First-principles data

| Crystal | Case | Functional | Remark | Intrinsic coercive field from max. dE/dP along the path, forward switching [MV/cm] | Backward-switching intrinsic Ec, from the steepest gradient of the energy–polarization path [MV/cm] |
|---|---|---|---|---|---|
| wurtzite AlN with Be on 8.33% of the cation sites and Ge on 8.33% of the cation sites | stress-free, one quasi-random Al40Be4Ge4N48 cell, uniform polarization reversal through the layered hexagonal structure | r2SCAN meta-GGA | the same calculation in r2SCAN+rVV10 missed its lab check; real films switch at far lower fields | 30.9 | 31.7 |
| Hf₀.₅Zr₀.₅O₂ (polar orthorhombic Pca2₁) doped with Lu on 6.25% of the cation sublattice and charge-balanced by vacancies on 1.56% of O sites | ε = 0% (biaxial), (001) film, Hf₁₅Zr₁₅Lu₂O₆₃ SQS supercell, uniform P reversal along the tetragonal-mediated path | r2SCAN+rVV10 | this method missed its lab check; real films switch at far lower fields | 11.1 | 9.1 |